Calculated properties

chernovite (yttrium arsenate) by DFT-r2SCAN -> computed VBM–CBM gap 4.72 eV